First-principles data

We ran PBEsol on a (110) slab of tetragonal Mn-Fe-Al compound MnFeAl [#107] (9.4 Å thick film) (remark: doubtful) and found that its density of states within about 0.2 eV of the Fermi energy is 0.851 states/eV per atom, its near-EF spin polarization is 31.25 % and its largest local magnetic moment (spin contribution) is 1.288 Bohr magnetons.
We ran BLYP+U on a (010) slab of orthorhombic chromium arsenide (CrAs2) [#36] (5.7 Å thick film) (remark: doubtful: the cells may be in different spin or electronic states, so their differences needn't come from the stated change) and found that its work function Φ is 4.75 eV.
When a (11-20) slab of hexagonal ordered CaZnSi0.5Ge0.5 [#187] (6.3 Å thick film) is calculated with MGGAC, the work function Φ is 4.24 eV.
We ran r2SCAN on the (11-20) surface of Y3Sc2 [R-3m] (3.4 Å film) and found that its average nearest-neighbor distance is 3.273 Å, its z_max − z_min of the slab's atomic positions is 1.976 Å and its smallest interatomic separation is 3.212 Å.
We ran MACE-MPA-0 (machine-learned potential) on the (110) surface of Hf3MoRu2 [P4/mmm] (6.8 Å film) and found that its surface energy is 2.18 J/m^2.
When a neutral Ge vacancy (next to 1 Ge, 1 Rh and 7 Y) in triclinic yttrium rhodium germanide (Y3RhGe3) [#2] (28 atoms per supercell) is calculated with r2SCAN, the mean outward NN displacement Δr around the defect is 0.015 Å and the largest atomic shift in the host crystal is 0.217 Å.
We ran LDA on tetragonal Al2SiSe [#122] (remark: doubtful: it includes the strain energy of another functional's geometry) and found that its formation enthalpy is -0.28 eV/atom.
We ran HSE03 on a (110) slab of tetragonal Co-Ga compound Co3Ga2 [#123] (4.0 Å thick film) and found that its computed electronic band gap is 0.00 eV.
We ran PET-OMat-S (machine-learned potential) on monoclinic cobalt nickel boride (Co5NiB2) [#5] and found that its max. Γ phonon freq. (computed cell) is 530.4 cm^-1.
When the (110) surface of β-TaNO [P21/c] (7.0 Å film) is calculated with r2SCAN, the E_vac − E_VBM is 5.59 eV.
We ran MS1 on orthorhombic ordered InP0.25As0.75 [#31] (remark: doubtful: the gap is so narrow that the bands may be crossed or inverted) and found that its computed electronic band gap is 0.09 eV.
We ran MACE-MPA-0 (machine-learned potential) on a (010) slab of monoclinic Ni-Cu-Sn compound Ni3CuSn3 [#8] (8.1 Å thick film) and found that its surface energy is 0.92 J/m^2.
When Sn2Se3Te [Pm] is calculated with r²SCAN+D3(BJ), the formation enthalpy is -0.35 eV/atom.
When a (10-10) slab of trigonal Pb3Sn3S2Se4 [#164] (10.9 Å thick film) is calculated with optB86b-vdW (remark: doubtful: it includes the strain energy of another functional's geometry), the surface energy is 0.55 J/m^2.
We ran PBEsol on Ti substituting for Fe in hcp Fe [P63/mmc] (1 in 36) (remark: doubtful) and found that its energy of substitution is -0.01 eV.
We ran HSE06 on orthorhombic Sc-Pt-In compound ScPtIn2 [#63] and found that its computed electronic band gap is 0.00 eV.
We ran DSH on Al incorporated on the Zr sublattice in monoclinic zirconium sulfide (ZrS3) [#11] (site fraction 1/8) (remark: doubtful) and found that its computed widest DOS gap near the Fermi level EF is 0.961 eV. Measurements on undoped ZrS3 (monoclinic, P21/m) find an optical gap of 2.17 eV (single crystal, optical transmission).
When a (11-20) slab of hexagonal Nb2CSi [#194] (6.4 Å thick film) is calculated with HSE06 (remark: doubtful: it includes the strain energy of another functional's geometry), the surface energy is 2.63 J/m^2.
When a neutral Ga interstitial in GaCl [C2/m] (32-atom cell) is calculated with r²SCAN+D3(BJ), the computed widest DOS gap near the Fermi level EF is 0.421 eV and the computed energy of the lowest unoccupied state relative to the highest occupied state is 0.000 eV.
We ran r²SCAN+D3(BJ)-ATM on a (010) slab of monoclinic yttrium hafnium nitride (Y5HfN6) [#12] (10.1 Å thick film) and found that its work function Φ is 2.78 eV.
We ran r2SCAN on Ti5Mo [Cmmm] and found that its density of states within about 0.4 eV of the Fermi energy is 1.271 states/eV per atom.
When Ir incorporated on the Si sublattice in cubic iron silicide (FeSi) [#221] (site fraction 1/16) is calculated with LDA, the density of states within about 0.4 eV of the Fermi energy is 0.627 states/eV per atom.
When monoclinic Pd-Cu-In compound Pd8CuIn2 [#12] is calculated with r2SCAN, the density of states within about 0.4 eV of the Fermi energy is 0.565 states/eV per atom.
We ran r²SCAN+D3(BJ) on a two-dimensional (2D) nanosheet of monoclinic In5GaTeSe5 [#8] (2 ML) and found that its cleavage energy Ecl is 0.26 J/m^2.